Na3MoO3F3 (space group R3), -1.5% biaxial strain in the (0001) plane
functional: DFT-r2SCAN
strain energy E$_{s}$: 1.964 meV/atom
direction-averaged in-plane stress σ$_{ip}$ (positive for tension): -1.615 GPa